scandium ruthenium bromide Sc₃RuBr₄ in Pnma, No. 62 / r2SCAN / ΔEf: -1.5 eV per atom
intermetallic PdAl₃ in Cmcm, No. 63 / PBEsol / net magnetic moment μ: 0.0 μB/atom
In2HfBr6 in Fm-3m, (210) surface / r2SCAN (remark: perhaps lowered by a distortion) / specific surface energy: 0.1 J m⁻²
ordered In₀.₅Al₀.₅P in I4̄2d, No. 122 / r2SCAN / ΔEf: -0.6 eV per atom
chromium iron silicide Cr₁₁FeSi₂₄ in C222, No. 21 / r2SCAN / net magnetic moment μ: 0.0 μB/atom
Li₂Ca₂MgSiN₄ in C2/m, No. 12 / r2SCAN / net magnetic moment μ: 0.0 μB/atom
Zr₂NiSi₄SbTe in I4mm, No. 107 / r2SCAN / volume per atom: 18 Å^3/atom
Nb5WBi2 in P4mm / r2SCAN / calculated VBM–CBM gap: 0.0 eV
Ca3NiP2 in Pnma / r2SCAN / surface energy of the most stable facet and termination: 0.64 J m⁻² / Φ (lowest-energy face, lowest-energy termination): 2.64 eV
digallium trisulfide (Ga₂S₃) in P6₃cm, No. 185 / r2SCAN / volumetric mass density: 2.75 g/cc / decomposition energy (negative if stable): 12 meV per atom / cohesive energy per atom: 3.69 eV per atom [measured: Ga2S3 (Cc): cohesive energy = 3.92 eV per atom (heats of formation); Ga2S3 (β): density = 3.63 g/cm³ (300 K)]
barium molybdenum oxide Ba₂MoO₄ in I4/mmm, No. 139, (001) facet / r2SCAN / ΔE_ads of undissociated H₂ at the r²SCAN level: -0.10 eV
B₃₅C₂N₃₅ in Pmm2, No. 25 / HSE06+D3 / volumetric mass density: 2.32 g/cc / decomposition energy (negative if stable): 89 meV per atom